Simulation summary

At the DFT-PBEsol level, Cr3Fe3GaBi in Pm (-1.5% uniaxial strain along [100]) (remark: doubtful) shows a unit cell dimension a of 5.214 Å, a cell length b of 4.202 Å, a cell parameter along the c axis of 5.379 Å, a theoretical density of 9.629 g/cm³, a mean nearest-neighbour distance of 2.462 Å and a shortest Fe–X distance (X in the first shell) of 2.331 Å.

At the revTPSS level, Mo1 Ta1 Ti1 W1 in Cmm2, No. 35 shows a density of states within about 0.2 eV of the Fermi energy of 1.021 states/eV per atom.

According to MACE-MPA-0 (machine-learned potential), Ga2 In1 O6 Sc1 in P-3m1, No. 164 has a c44 of 96.16 GPa, a ν_VRH of 0.305, a longitudinal wave velocity of the polycrystalline aggregate of 6.875 km s⁻¹, an aggregate shear-wave velocity V_S of 3.642 km s⁻¹ and an elastic Debye temperature θ_D of 534.0 K.

At the vdW-DF level, Pb1 Sn4 Te5 in I4/mmm, No. 139 shows a heat of formation of -0.4 eV/atom.

According to DFT-r2SCAN, Ge5 N8 Zr1 in R-3m, No. 166 has a theoretical density of 6.297 g/cm³, a mean nearest-neighbour distance of 1.946 Å, a unit cell dimension a of 5.954 Å, a cell parameter along the c axis of 14.60 Å and a ⟨d_NN⟩ (Zr site, 6-fold coordination) of 2.136 Å.

According to DFT-r2SCAN, ordered SnS0.5Te0.5 in P4/mmm, No. 123 (1 GPa) (remark: without LO-TO splitting) has an ω_max(Γ) of 104 1/cm.

At the DFT-r2SCAN level, Si4Ge3C in P-43m shows a unit cell dimension a of 5.243 Å, a theoretical density of 3.944 g/cm³, a mean nearest-neighbour distance of 2.152 Å, a shortest C–X distance (X in the first shell) of 2.025 Å and a longest C–neighbour distance in the first coordination sphere of 2.025 Å.

At the HSEsol level, RbYCr2O6 in P4/mmm (-2.4% uniaxial strain along [100]) shows a largest atomic spin magnetic moment of 1.809 Bohr magnetons.

According to DFT-r2SCAN, Ca1 Cd1 Mg2 Se4 in Cm, No. 8 ((001) in-plane biaxial strain of +2%) has a unit cell dimension a of 16.34 Å, a cell length b of 4.441 Å, a cell parameter along the c axis of 7.407 Å, a theoretical density of 3.645 g/cm³, a mean nearest-neighbour distance of 2.622 Å and a shortest Mg–X distance (X in the first shell) of 2.567 Å.

At the DFT-PBEsol level, Mo1 Nb3 O8 in C222, No. 21 shows a unit cell dimension a of 5.652 Å, a cell length b of 8.575 Å, a cell parameter along the c axis of 5.664 Å, a theoretical density of 6.081 g/cm³, a mean nearest-neighbour distance of 1.983 Å and a shortest O–X distance (X in the first shell) of 1.944 Å.

At the MACE-MPA-0 (machine-learned potential) level, Al1 Mn2 P2 in Cmmm, No. 65 (remark: doubtful: it relaxed to a cell whose proportions differ from the given one's by over 8%; without LO-TO splitting) shows an ω_max(Γ) of 302 1/cm.

According to PET-OMat-S (machine-learned potential), ordered Hf0.25Zr0.75O2 in Amm2, No. 38 (applied [001]–[010] shear of +1.8%) has a total energy per atom referenced to zero strain of 0.163 meV atom⁻¹ and a σ_shear of 0.277 GPa.

According to r2SCAN+D3(BJ), Bi1 Sb3 Se6 in R3m, No. 160 has a volume per atom of 27 Å³ per atom.

According to r2SCAN+rVV10, Br6 Co1 Ru1 in P-31m, No. 162 has a largest atomic spin magnetic moment of 2.398 Bohr magnetons.

At the PBE+U level, Fe2 In3 Mn1 O9 in Cmcm, No. 63 shows a volume per atom of 12 Å³ per atom.

According to PBE+U, LiFeAs2O7 in C2 has a unit cell dimension a of 6.787 Å, a cell length b of 8.433 Å, a cell parameter along the c axis of 4.824 Å and a cell angle beta (conventional cell) of 104.3 deg.

According to revPBE, Hf1 Nb1 O6 Pb2 in P4mm, No. 99 (9 GPa) has a DOS at the Fermi level of 0.453 states/eV per atom.

At the DFT-PBE level, Be3 Na2 S4 in P-6m2, No. 187 (remark: doubtful; without LO-TO splitting) shows an ω_max(Γ) of 774 1/cm.

According to PET-OMat-S (machine-learned potential), Mo2 Nb1 O8 Ti1 in Pmmm, No. 47 (remark: doubtful: it relaxed to a cell whose proportions differ from the given one's by over 8%; without LO-TO splitting) has an ω_max(Γ) of 669 1/cm.

At the DFT-PBEsol level, Ca2 Hf1 O6 Pt1 in C2/m, No. 12 shows a calculated band-gap energy of 1.4 eV.

At the EAM (force field) level, Co1 Fe14 Ni1 in Cmmm, No. 65 ((001) in-plane biaxial strain of +1%) shows a total energy per atom referenced to zero strain of 2.334 meV atom⁻¹ and an average of the two in-plane principal stresses (tension taken as positive) of 3.130 GPa.

Measurements on IrAl (CsCl type, Pm-3m) at ambient pressure find a = 2.983 Å. Measurements on IrAl (Pm-3m) at ambient pressure find a density of 13.709 g/cm³ (X-ray). At the DFT-r2SCAN level, B2 IrAl in Pm-3m, No. 221 (1.5 GPa) shows a unit cell dimension a of 2.988 Å, a theoretical density of 13.64 g/cm³, a mean nearest-neighbour distance of 2.588 Å, a shortest Al–X distance (X in the first shell) of 2.588 Å, a longest Al–neighbour distance in the first coordination sphere of 2.588 Å and a volume strain ε_V of -0.576 %.

At the DFT-PBE level, ordered Ga0.75Al0.25P in Pmm2, No. 25 shows a longest Al–neighbour distance in the first coordination sphere of 2.380 Å.

According to DFT-PBE, Ba2MnSnO6 in P-3m1 (-1% uniaxial strain along [0001]) has a volume per atom of 16 Å³ per atom.